Calculated properties

We ran MACE-MPA-0 (machine-learned potential) on Sc2InGa2N5 (space group R3m) (remark: without LO-TO splitting) and found that its highest zone-center phonon frequency is 588 cm-1.
We ran SevenNet-0 (machine-learned potential) on CuAgNi$_6$ (space group C2/m, No. 12) (remark: without LO-TO splitting) and found that its highest zone-center phonon frequency is 248 cm-1.
We ran SevenNet-l3i5 (machine-learned potential) on RuAuNi4Si6 (space group Pmm2) (remark: without LO-TO splitting) and found that its highest zone-center phonon frequency is 406 cm-1.
When H-type La$_2$Si$_2$O$_7$ (+0.8% uniaxial strain along [010]) is calculated with DFT (PBEsol) (remark: without LO-TO splitting), the highest zone-center phonon frequency is 1003 cm-1.
When CoCuK$_2$H$_6$ (space group P$\bar{3}$m1, No. 164) is calculated with DFT (PBEsol) (remark: without LO-TO splitting), the highest zone-center phonon frequency is 1716 cm-1.
We ran MACE-MPA-0 (machine-learned potential) on Hf$_2$BiNaO$_6$ (space group C2/m, No. 12) (remark: without LO-TO splitting) and found that its highest zone-center phonon frequency is 747 cm-1.
We ran PET-OMat-S (machine-learned potential) on K2TlBr3 (space group Immm) (remark: without LO-TO splitting) and found that its highest zone-center phonon frequency is 110 cm-1.
We ran SevenNet-l3i5 (machine-learned potential) on MnFeGa (space group Pnma) (remark: without LO-TO splitting) and found that its highest zone-center phonon frequency is 268 cm-1.
We ran r²SCAN+D3(BJ) on C$_{34}$H$_{42}$N$_6$NiS$_4$ (space group P$\bar{1}$, No. 2) (remark: without LO-TO splitting) and found that its highest zone-center phonon frequency is 3229 cm-1.
When MoTi$_2$N$_3$ (space group Immm, No. 71) is calculated with PET-OMat-S (machine-learned potential) (remark: without LO-TO splitting), the highest zone-center phonon frequency is 536 cm-1.
We ran DFT (PBEsol) on Eu1 Li4 P3 (space group P4/mmm) (remark: without LO-TO splitting) and found that its highest zone-center phonon frequency is 474 cm-1.
When ordered Hg$_{0.6}$Zn$_{0.4}$Se (space group R3m, No. 160) is calculated with PET-MAD-S 1.6 (machine-learned potential) (remark: without LO-TO splitting), the highest zone-center phonon frequency is 222 cm-1.